Simulation summary

TiN(100) (clean surface), tetrakis(dimethylamido)hafnium adsorbed on a full inhibitor layer of acetic acid (bound by AcOH → C2H3O2* + ½ H2; 5.6 per nm²), supercell area 1.78 nm², p_gas = 10 Pa by transition-state theory on rev-vdW-DF2//r2SCAN+rVV10 (remark: not checked against measurements; its electronic state is in doubt; with estimated vibrations) => log10 of the equilibrium fractional coverage by the intact molecule at 250 °C, ignoring reactions -12.0
4H-SiC (P63mc, hexagonal), N–C defect pair (N_i–C_i), 4H polytype, charge 0, spin 1/2, about C1 symmetry, nucleus: N with 1 C at 1.43 Å and 2 Si at 1.65 to 1.72 Å, part of the defect, 2.22 Å from the atom with the most spin by HSE06 (remark: this charge is never the stable one; the sign means little, as η is near 1) => ¹⁴N nuclear quadrupole coupling constant 2.90 MHz, η 0.96
amorphous Ta2O5, reaction Ta-O + HF → Ta-F + H-O of one molecule with one Ta-O bond, at one 2.07 Å bond picked as typical, with the attacked Ta bonded to 6 O, and the leaving O to 3 Ta at angles of 106° and 106° to the bond by rev-vdW-DF2 on r2SCAN+rVV10 geometries (remark: not checked against measurements; a learned potential made the glass; the search is unsure in glasses with a metal) => pre-reaction complex (PRC) formation energy from the free gas molecule and the empty glass host -0.10 eV
amorphous WO3 with 4.1 OH/nm² (model of the native oxide on W), reaction Hacac → acac* + H* (by O-H scission; Hacac = acetylacetone (enol)), 1.46 nm² periodic slab model by optB88-vdW//r2SCAN+rVV10 (remark: not checked against measurements; one patch of a glass that a learned potential made) => ΔE_rxn (separated reactants → adsorbed products) -1.35 eV
bare ruthenium(0001), reaction HfCp(OMe)3 → C8H13HfO3* + H* (by C-H scission; HfCp(OMe)3 = (cyclopentadienyl)trimethoxohafnium) at a full inhibitor layer of acetylacetone (enol) (bound by Hacac → C5H7O2* + ½ H2; 2.5 per nm²), less one molecule per cell,, 1.57 nm² periodic slab model by optB88-vdW//r2SCAN+rVV10 (remark: not checked against measurements; an unconfirmed saddle; other bonds change too) => apparent barrier (transition state vs. separated reactants) -0.31 eV, energy barrier with respect to the adsorbed state 0.79 eV, increase in TS energy caused by the inhibitor, relative to the uninhibited surface, each at its best site 1.50 eV
an isolated pair of neutral Mn and Ag atoms, lowest electronic state found, relative to the separate atoms by scalar-relativistic PBE0 (remark: not checked against measurements) => energy relative to the separated atoms at R = 1.2 Å 55.26 eV, energy relative to the separated atoms at R = 1.3 Å 36.53 eV, energy relative to the separated atoms at R = 1.4 Å 24.21 eV, energy relative to the separated atoms at R = 1.5 Å 15.94 eV, energy relative to the separated atoms at R = 1.6 Å 10.07 eV, energy relative to the separated atoms at R = 1.8 Å 3.654 eV
polar orthorhombic (Pca21) Hf0.5Zr0.5O2 with Ca on 3.12% of the cation sites and compensating vacancies on 1.56% of the O sites, clamped to the polar phase's (111) plane at -3% biaxial strain, in its own lowest orientation, one quasi-random Zr16Hf15CaO63 cell by r2SCAN+rVV10 (remark: not checked against measurements) => computed band gap (counting any defect levels) 4.04 eV
gas-phase reaction ZnF2 + H2S → ZnF(SH) + HF by CCSD(T)//PBE0-D3(BJ) (remark: not checked against measurements; the reactants first form a complex; the barrier from the reactants' complex may be much higher) => H_TS − ΣH(separated reactants) at 298 K, one step -15.5 kJ mol⁻¹
CH3CHCH2 on the Al-terminated (001) surface of θ-phase CuAl2 by optB88-vdW//rev-vdW-DF2 (remark: the same calculation in rev-vdW-DF2 missed its lab check) => E_ads (negative if bound) -1.15 eV, ΔE_f [CH4(g)/H2(g) reference] 1.65 eV
amorphous 2:1:3 indium-gallium-zinc oxide, In atom (bonded to 6 O; 3.59 Å from the defect) at an O vacancy (charge +2; the missing O was bonded to 1 In and 2 Zn; nearest metals Zn at 2.2 Å, Zn at 2.3 Å, In at 2.4 Å, Zn at 3.1 Å and In at 3.1 Å) by r2SCAN (remark: not checked against measurements; a learned potential made the glass; without the cell's charged background, about 0.2 eV higher per unit of positive charge; with the core hole its sign may differ) => initial-state In 1s core-level binding energy shift relative to the In average in the defect-free film 0.27 eV, initial-state indium 1s core-electron binding energy minus that of the same atom without the defect 0.21 eV
MoH2Cp2 adsorbed on Mo(110) precovered with 4.6 NH per nm², periodic surface cell of 1.75 square nanometres by r2SCAN+rVV10//rev-vdW-DF2 (remark: the same calculation in rev-vdW-DF2 missed its lab check on clean surfaces) => E_ads (negative if bound) -4.20 eV
Si(111):H with one H per top Si, etch step (*Si)3SiH + HF(g) + H2O(g) → (*Si)3SiF + H2(g) + H2O(g) (HF replacing H, with H2O as the proton's relay), in-plane supercell area: 1.15 nm2 by ωB97M-V//r2SCAN+rVV10 with a CCSD(T) cluster correction (remark: r2SCAN+rVV10 missed its lab check on barriers) => reaction barrier with respect to the adsorbed reactant 1.52 eV, energy of the transition state relative to the isolated reactants 0.93 eV, reverse activation barrier relative to the adsorbed products 2.11 eV